First-principles data

compound, space group, case, method, remark, result
ZnGaInO4, P2/m, "H-vacancy pair (H_i–V_In), row-ordered Ga/Zn, charge state -2, Cs symmetry", PBEsol at r2SCAN's lattice, -, bond length r(H–O) in the defect centre 0.989 angstrom
ZrHfO4, Pc, "H-Al pair (H_i–Al_Hf), orthorhombic (polar), alternately stacked (001) planes of Hf and Zr, defect charge 0, C1 point symmetry", HSE06 at r2SCAN's lattice, -, "bond length r(H–O) in the defect centre 0.973 angstrom; H···A distance (A = nearest acceptor faced by the defect H, here O) 1.876 angstrom; mean Al–O distance (defect Al to 3 O neighbours) 1.917 angstrom"
low quartz (SiO2), -, "H-Mg pair (H_i–Mg_Si), q = -1, point group C1", PBEsol at r2SCAN's lattice, -, "d(H–O) at the defect (72-atom host supercell, 1 k-point) 1.007 angstrom; hydrogen–oxygen contact distance to the closest acceptor in front of the defect's H (supercell of 72 sites, single-k-point sampling) 1.827 angstrom"
alpha-Al2O3, -, "H-Zn pair (H_i–Zn_Al), q = 0, point group C1", r2SCAN meta-GGA, -, "bond length r(H–O) in the defect centre 0.991 angstrom; H···A distance (A = nearest acceptor faced by the defect H, here O) 1.746 angstrom; net spin magnetic moment 0 μB"
monoclinic HfO2, P2_1/c, "H-Ba pair (H_i–Ba_Hf), q = -1, point group C1", r2SCAN meta-GGA, -, "bond length r(H–O) in the defect centre 0.974 angstrom; H···A distance (A = nearest acceptor faced by the defect H, here O) 1.897 angstrom; net spin magnetic moment 0 μB"
ZnO, -, "H-vacancy pair (H_i–V_Zn), Cs-symmetric defect, net charge -1", PBEsol at r2SCAN's lattice, further local modes may be missing, "bond length r(H–O) in the defect centre 0.996 angstrom; H···A distance (A = nearest acceptor faced by the defect H, here O) 2.488 angstrom"
β-Ga2O3, C2/m, "Mg on Ga's site next to interstitial H, charge 0, at a 6-fold site of Ga, C1 symmetry", RPBE at r2SCAN's lattice, -, "bond length r(H–O) in the defect centre 0.993 angstrom; H···A distance (A = nearest acceptor faced by the defect H, here O) 1.783 angstrom"
monoclinic ZrO2, P21/c, "Al on Zr's site next to interstitial H, charge 0, C1 symmetry", RPBE at r2SCAN's lattice, -, "d(H–O) at the defect (72-atom host supercell, 1 k-point) 0.978 angstrom; hydrogen–oxygen contact distance to the closest acceptor in front of the defect's H (supercell of 72 sites, single-k-point sampling) 2.091 angstrom; Al–O separation averaged over 3 neighbours of the defect's aluminum atom (72-site supercell, single-k-point sampling) 1.918 angstrom"
HfSiO4, I4_1/amd, "H-Y pair (H_i–Y_Hf), q = 0, point group C1", PBEsol at r2SCAN's lattice, -, "bond length r(H–O) in the defect centre 1.017 angstrom; H···A distance (A = nearest acceptor faced by the defect H, here O) 1.794 angstrom"
rutile SnO2, P4_2/mnm, "H-vacancy pair (H_i–V_Sn), charge state -3, C1 symmetry, close to Cs", r2SCAN meta-GGA, further local modes may be missing, "bond length r(H–O) in the defect centre 0.982 angstrom; H···A distance (A = nearest acceptor faced by the defect H, here O) 2.358 angstrom; net spin magnetic moment 0 μB"
bixbyite In2O3, Ia-3, "H-Zn pair (H_i–Zn_In), q = 0, point group C1", PBEsol at r2SCAN's lattice, -, "bond length r(H–O) in the defect centre 1.036 angstrom; H···A distance (A = nearest acceptor faced by the defect H, here O) 1.563 angstrom"
sinoite (Si2N2O), -, "H-B pair (H_i–B_Si), q = 0, point group C1", r2SCAN meta-GGA, -, "bond length r(H–O) in the defect centre 0.962 angstrom; H···A distance (A = nearest acceptor faced by the defect H, here N) 2.48 angstrom; mean B–N distance (defect B to 3 N neighbours) 1.486 angstrom; net spin magnetic moment 0 μB"